Simulation summary

| Compound | Symmetry | Functional | Resistivity times mean free path along worst axis [×10⁻¹⁶ Ω m²] |
|---|---|---|---|
| Hf2Cu2Sn | P4/mbm, no. 127 | r²SCAN | 42.6 |